Computed values

compound  space group  case  theory  result
Hf₆N₂O  No. 162  pressure: 7.5 GPa  DFT-r2SCAN  mean density of states in a window of roughly ±0.2 eV centred on E_F 0.622 states/eV per atom
NiGa₂Se₄  No. 111  -  PBEsol+SOC  mean density of states in a window of roughly ±0.2 eV centred on E_F 0.644 states/eV per atom; largest atomic spin magnetic moment 0.875 Bohr magnetons; magnitude of the largest atomic orbital magnetic moment 0.093 Bohr magnetons
TiC  P-6m2  -  DFT (LDA)  mean density of states in a window of roughly ±0.2 eV centred on E_F 0.218 states/eV per atom; mean carrier speed at the Fermi energy 2.599 10⁵ m/s
TaPd₂  No. 71  uniaxially strained by -2.25% along [001]  OFR2  mean density of states in a window of roughly ±0.2 eV centred on E_F 0.589 states/eV per atom; mean carrier speed at the Fermi energy 5.333 10⁵ m/s; ΔE vs. the undeformed cell 6.759 meV/atom; axial stress under uniaxial loading (tensile positive) -6.387 GPa